crystal & symmetry & functional & remark & calculated band gap [eV] \\
\hline
Tm2PbTe & R-3m & hybrid DFT (HSE06) & 4f levels left out & 0.0 \\